Simulation summary

According to DFT-HSE06, intermetallic RuIn$_{3}$ (No. 136) (+3% biaxial strain in the (110) plane) has a calculated bandgap of 0.44 eV.

At the DFT-HSE06 level, ordered Cd$_{0.8}$Zn$_{0.2}$S (No. 160) shows a calculated bandgap of 2.22 eV.

At the N12-SX level, Mg$_{2}$TiSiN$_{4}$ (No. 6) shows a calculated bandgap of 4.23 eV.

According to r2SCAN+D3(BJ), SnH8 (I-4m2) (at 1 GPa) has a calculated bandgap of 5.63 eV.